Computed values

Ti3WIrCu5 (Amm2), at 8 GPa by DFT-r2SCAN => longest distance from Cu to its first shell of neighbours 3.058 Å, change in volume -3.872 %
Al2CuRu (Amm2, no. 38), (001) in-plane biaxial strain of -1% by DFT-PBEsol => longest distance from Cu to its first shell of neighbours 3.044 Å, strain normal to the (001) plane 1.257 %